Compound & Symmetry & Case & Method & Result & lab value \\
\hline
Y3Pt2CuAl3 & P-62m & no spin & r²SCAN & density ρ 7.63 g/cc; cohesive energy per atom 5.23 eV atom⁻¹; D(EF) 0.51 per eV per atom & - \\
SrFeN₂ & I4̄2d & - & r²SCAN & density ρ 5.21 g/cc; cohesive energy per atom 4.49 eV atom⁻¹; D(EF) 0.34 per eV per atom & - \\
ThZr₂O₆ & P3̄1m & - & r²SCAN & density ρ 6.59 g/cc; cohesive energy per atom 7.58 eV atom⁻¹ & - \\
TiNi₂Be₃ & P6/mmm & - & r²SCAN & density ρ 5.17 g/cc; energy relative to competing phases -21 meV per atom; cohesive energy per atom 4.64 eV atom⁻¹; D(EF) 0.50 per eV per atom & - \\
FeCo2Ir5 & Immm & - & r²SCAN & density ρ 17.70 g/cc; cohesive energy per atom 6.22 eV atom⁻¹; D(EF) 0.862 per eV per atom & - \\
Mn₂V₃O₈ & R3̄ & - & r2SCAN+U & density ρ 4.35 g/cc & - \\
Cs₂O₂ & Immm & - & r²SCAN & density ρ 4.70 g/cc; energy relative to competing phases -90 meV per atom; cohesive energy per atom 2.91 eV atom⁻¹ & density = 4.74 g/cm³ (powder, X-ray density) \\
Rb₃RhO₃ & Cmcm & - & r²SCAN & density ρ 4.38 g/cc; energy relative to competing phases 0 meV per atom; cohesive energy per atom 3.54 eV atom⁻¹ & - \\
Ta₂MnCo₄Ir & P4/mmm & - & PBE & density ρ 13.69 g/cc; energy relative to competing phases 36 meV per atom; cohesive energy per atom 6.22 eV atom⁻¹; D(EF) 0.76 per eV per atom & - \\
YPd₃B₂ & P6/mmm & - & r²SCAN & density ρ 8.59 g/cc; energy relative to competing phases 276 meV per atom; cohesive energy per atom 5.20 eV atom⁻¹; D(EF) 0.64 per eV per atom & - \\
VReB₂ & I4₁md & - & PBE & density ρ 11.29 g/cc; energy relative to competing phases 20 meV per atom; cohesive energy per atom 7.01 eV atom⁻¹; D(EF) 0.40 per eV per atom & - \\
Cu2GaAlTe4 & I-42m & - & r2SCAN+rVV10 & density ρ 5.65 g/cc; energy relative to competing phases 9 meV per atom; cohesive energy per atom 3.48 eV atom⁻¹ & - \\
VReRuGe & F-43m & - & r²SCAN & density ρ 12.52 g/cc; energy relative to competing phases 104 meV per atom; cohesive energy per atom 5.86 eV atom⁻¹; D(EF) 0.20 per eV per atom & - \\
AcRu2Ge2 & I4/mmm & - & r²SCAN & density ρ 9.64 g/cc; energy relative to competing phases -177 meV per atom; cohesive energy per atom 5.47 eV atom⁻¹; D(EF) 0.32 per eV per atom & - \\
MgAg3Au2 & R32 & - & r²SCAN & density ρ 11.82 g/cc; energy relative to competing phases 34 meV per atom; cohesive energy per atom 3.07 eV atom⁻¹; D(EF) 0.27 per eV per atom & - \\
BaB₈C & P4/mmm & - & PBE & density ρ 3.60 g/cc; energy relative to competing phases 82 meV per atom; cohesive energy per atom 6.22 eV atom⁻¹ & - \\
GdMg₈Rh & P4/m & - & r²SCAN & density ρ 3.44 g/cc; cohesive energy per atom 2.42 eV atom⁻¹; D(EF) 0.48 per eV per atom & - \\
Y₂NiO₄ & I4/mmm & - & r²SCAN & density ρ 6.01 g/cc; energy relative to competing phases 194 meV per atom; cohesive energy per atom 6.37 eV atom⁻¹ & - \\
K₂NbVCl₆ & P3̄m1 & - & r2SCAN+rVV10 & density ρ 2.94 g/cc; energy relative to competing phases 93 meV per atom; cohesive energy per atom 3.98 eV atom⁻¹ & - \\
KLi₂NbO₄ & P2₁/m & - & r²SCAN & density ρ 2.93 g/cc; cohesive energy per atom 5.22 eV atom⁻¹ & - \\
CuFe₂O₄ & R3m & - & r²SCAN & density ρ 5.45 g/cc; cohesive energy per atom 4.86 eV atom⁻¹; D(EF) 0.40 per eV per atom & CuFe2O4 (spinel): density = 5.42 g/cm³ (293 K) \\
GeAs4Se & P3m1 & - & r2SCAN+rVV10 & density ρ 5.51 g/cc; energy relative to competing phases 31 meV per atom; cohesive energy per atom 3.24 eV atom⁻¹; D(EF) 0.09 per eV per atom & - \\
Tl₂La₂Ti₃O₁₀ & C2/m & - & r²SCAN & density ρ 6.96 g/cc; energy relative to competing phases 10 meV per atom; cohesive energy per atom 6.28 eV atom⁻¹ & - \\
SrRhH₇ & P2/c & - & LDA & density ρ 4.14 g/cc & - \\